First-principles data

optB88-vdW+SOC gives TaMnRu2 [P4/mmm] a mean density of states in a window of roughly ±0.2 eV centred on EF of 0.545 states/eV per atom, a largest atomic spin magnetic moment of 3.303 Bohr magnetons and a largest absolute orbital contribution to an atom's magnetic moment of 0.036 Bohr magnetons.
HSE06 predicts that Ag₂Al₇ [No. 162] (remark: doubtful) has a mean density of states in a window of roughly ±0.2 eV centred on EF of 0.258 states/eV per atom.
r2SCAN-L predicts that Ir4Ga3Ge [P4/mmm] has a mean density of states in a window of roughly ±0.2 eV centred on EF of 0.309 states/eV per atom.
optB88-vdW predicts that BaTaN₂ [No. 166] has a mean density of states in a window of roughly ±0.2 eV centred on EF of 0.403 states/eV per atom, an average electron speed at the Fermi level of 5.008 10⁵ m/s, a G_Hill of 109.0 GPa, a VRH Young's modulus of 267.4 GPa, an elastic stiffness c11 of 322.5 GPa and an elastic stiffness c12 of 91.42 GPa.
SCAN+rVV10 gives YPtSn [No. 186] a mean density of states in a window of roughly ±0.2 eV centred on EF of 0.553 states/eV per atom.
SOGGA11 predicts that AuAgCu [No. 107] has a mean density of states in a window of roughly ±0.2 eV centred on EF of 0.302 states/eV per atom and an average electron speed at the Fermi level of 10.43 10⁵ m/s.
optB88-vdW gives LaPdAu₂ [No. 160] a mean density of states in a window of roughly ±0.2 eV centred on EF of 0.422 states/eV per atom and an average electron speed at the Fermi level of 5.231 10⁵ m/s.
HSE06 predicts that ordered CuNiAs₀.₅P₀.₅ [No. 99] has a mean density of states in a window of roughly ±0.2 eV centred on EF of 0.443 states/eV per atom.